With r²SCAN+rVV10, we obtain for PbSn2GeTe4 [Cm] an energy above the lowest-energy combination of other phases of 23 meV/atom. Calculations on Hf2ZnGe2As2 [P-4m2] with DFT-r2SCAN (remark: with spin-orbit coupling) yield an energy above the lowest-energy combination of other phases of 41 meV/atom.